Computed values

## S3Br [P-1]
r2SCAN+rVV10 results
net spin moment: 0.00 μ_B/atom

## rhombohedral KSnH3 [R3m, no. 160]
r2SCAN results
net spin moment: 0.00 μ_B/atom